Simulation summary

At the LDA level, Li2BiNbO6 [R3, rhombohedral] shows a mean electron mass of 0.79 m_e.
At the PBE+D3(BJ) level, WSTe [Cm] (-0.8% uniaxial strain along [100]) (remark: doubtful) shows a mean electron mass of 0.53 m_e.
At the r²SCAN+rVV10 level, Sc2GeHfO6 [R-3] (at 3 GPa) shows a mean electron mass of 1.30 m_e.
At the PBEsol level, vacancy-ordered double perovskite K2TiCl6 (+1.6% axial strain along [110] at fixed cross-section) (remark: doubtful) shows a mean electron mass of 2.19 m_e.
At the r2SCAN level, In8TeSSe6 [Cm, monoclinic] shows a mean electron mass of 0.12 m_e.
At the r2SCAN level, K4AgAuBi2 [C2/m, monoclinic] (remark: doubtful) shows a mean electron mass of 0.37 m_e.
At the revPBE level, TaNbV2O10 [Pm, monoclinic] (-2% [010] uniaxial strain) shows a mean electron mass of 2.06 m_e.
At the PBEsol level, pyrite-type CdSe2 (+2% biaxial strain in (001), no Poisson relaxation) shows a mean electron mass of 0.39 m_e.
At the PBE+D3 level, BiSbSe2I2 [Pmn21, orthorhombic] shows a mean electron mass of 0.26 m_e.
According to PBE+D3(BJ), HfSSe [P3m1] has a mean electron mass of 0.50 m_e.
According to revTPSS, ordered Sn0.5Ge0.5O2 [I41/a, tetragonal] has a mean electron mass of 0.15 m_e.
According to r2SCAN, SrCaZr2O6 [Fm-3m, cubic] has a mean electron mass of 0.52 m_e.
At the PBEsol level, NaAlTe2 [I4/mcm, tetragonal] (biaxial ε∥ = -1.5%, (001) plane) shows a mean electron mass of 0.28 m_e.
At the PBEsol level, ScGaAl6N8 [C2/m, monoclinic] (biaxial ε∥ = +0.75%, (100) plane) shows a mean electron mass of 0.65 m_e.
According to r2SCAN, InGa3Al2N6 [Cm] (+2% uniaxial strain along [010]) has a mean electron mass of 0.21 m_e.
According to PBE, Li2CdZnF6 [R3, rhombohedral] has a mean electron mass of 0.54 m_e.
According to PBE, Sr3HfTi2O9 [P4/mmm] has a mean electron mass of 0.65 m_e.
According to PBEsol, ScGa5Al2O12 [R3] has a mean electron mass of 0.31 m_e.
According to PBE, SrCaTi2O6 [P4/mmm] (on the lattice of SrCaZr2O6) (remark: doubtful) has a mean electron mass of 0.68 m_e.
According to r2SCAN, Al4N3F3 [C2, monoclinic] (+2% biaxial strain in (001), no Poisson relaxation) has a mean electron mass of 0.36 m_e.
According to PBEsol, Ag2BiO3 [Pc, monoclinic] (applied [100]–[010] shear of +1.12%) (remark: doubtful: it relaxed to a cell whose proportions differ from the given one's by over 8%) has a mean electron mass of 1.63 m_e.
At the RPBE level, cubic perovskite KMgF3 [Pm-3m, cubic] shows a mean electron mass of 0.53 m_e.
At the mBJ level, CaZnO2 [R3m] shows a mean electron mass of 0.43 m_e.
According to PBEsol, Ta2O5 [Cmmm, orthorhombic] (+3% [100] uniaxial strain) (remark: doubtful) has a mean electron mass of 0.39 m_e.
At the PBEsol level, Pb3ZrTi2O9 [Pm, monoclinic] (biaxial ε∥ = +0.75%, (001) plane) (remark: doubtful) shows a mean electron mass of 0.98 m_e.
According to r²SCAN+D3(BJ)-ATM, MgTiO3 [P4mm] (remark: doubtful) has a mean electron mass of 1.03 m_e.
According to RPBE, In2GaAlO6 [P-6m2] has a mean electron mass of 0.24 m_e.
According to PBE, ordered CdS0.5Se0.5 [R3m, rhombohedral] (remark: doubtful: the differences between the cells may be largely numerical noise or rounding) has a mean electron mass of 0.08 m_e.
At the PBE level, a 2D form of GeTe (remark: doubtful) shows a mean electron mass of 0.11 m_e.
According to PBEsol, ScTaO4 [Cmc21, orthorhombic] (at 5 GPa) (remark: doubtful) has a mean electron mass of 1.91 m_e.
According to mBJ, K2AuCuO4 [Amm2, orthorhombic] (remark: doubtful) has a mean electron mass of 2.71 m_e.
According to optB88-vdW, CsSrCl3 [Cm, monoclinic] (+1.5% [100] uniaxial strain) (remark: doubtful) has a mean electron mass of 0.40 m_e.